Calculated properties

We ran r2SCAN meta-GGA on AlGa2Hf2 in C2/m and found that its mean Bader atomic volume of hafnium is 16.2 Å^3, its mean Bader atomic volume of gallium is 22.1 Å^3 and its mean Bader atomic volume of aluminum is 11.9 Å^3. When Cu5ZnSi in Cmcm is calculated with r2SCAN meta-GGA, the reflectance (λ = 450 nm) is 60 %, the reflectance (λ = 550 nm) is 65 %, the reflectance (λ = 633 nm) is 65 % and the reflectance (λ = 650 nm) is 65 %. We ran r2SCAN+rVV10 on AgF8Hg2Rh in P2/m and found that its volume per atom is 13.5 Å3/atom. When C2GaNNb4 in P-6m2 is calculated with r2SCAN meta-GGA, the mean atoms-in-molecules (AIM) charge on Nb is 1.54 e, the mean atoms-in-molecules (AIM) charge on Ga is -0.68 e, the mean atoms-in-molecules (AIM) charge on C is -1.90 e and the mean atoms-in-molecules (AIM) charge on N is -1.66 e. When Cs2H6InK in Fm-3m is calculated with r2SCAN meta-GGA, the per-atom electron population of the occupied Cs(5p) states is 6.0, the cesium 5p band centre (filled states only, valence band top at zero) is -8.15 eV, the per-atom electron population of the occupied K(3p) states is 6.0, the potassium 3p band centre (filled states only, valence band top at zero) is -13.41 eV, the per-atom electron population of the occupied In(5s) states is 0.9 and the indium 5s band centre (filled states only, valence band top at zero) is -5.46 eV. We ran r2SCAN+U on Gd3MoO7 in P2_12_12_1 and found that its volume per atom is 13.4 Å3/atom. When Ca2Ga4MgPt3 in P-4m2 is calculated with r2SCAN meta-GGA, the reflectance (λ = 450 nm) is 55 %, the reflectance (λ = 550 nm) is 68 %, the reflectance (λ = 633 nm) is 71 % and the reflectance (λ = 650 nm) is 71 %. We ran r2SCAN+rVV10 on MnSe4Sn in P2/m and found that its log-log slope of magnetic moment versus volume is 0.37 and its bulk modulus −V(∂P/∂V) is 26.1 GPa.